Computed values

Crystal & Space group & System & Method & Volume [Å³ per atom] \\
\hline
TaNbP$_{2}$ & P3m1 & - & PBE & 17 \\
LaPb2TaO6 & R-3 & R-3 order with 64% unlike pairs & PBEsol & 16 \\
HgCd$_{2}$Te$_{3}$ & P3m1 & - & PBEsol & 34 \\
In$_{4}$SbP$_{3}$ & P$\bar{4}$3m & - & LAK & 29 \\
NaBaZrBiO$_{6}$ & F$\bar{4}$3m & -2.4% isotropic strain within the (001) plane & PBE & 14 \\
SnSiO$_{4}$ & F$\bar{4}$3m & - & SevenNet-0 (machine-learned potential) & 23 \\
Al4PSb3 & Cmmm & - & LDA & 20 \\
MgSnP$_{2}$C$_{2}$ & Pmm2 & - & r2SCAN & 19 \\